First-principles data

Na2TaNbO6 in P4/mmm, No. 123 by DFT-PBE → calculated E_gap 1.72 eV